Computed values

* Li3O2PS2 (space group #29), gap: G0W0: G0W0@r2SCAN calculated least direct gap by G0W0, before the exciton 6.33 eV
* alpha-GeO3Sr, gap: G0W0: G0W0@r2SCAN calculated least direct gap by G0W0, before the exciton 6.48 eV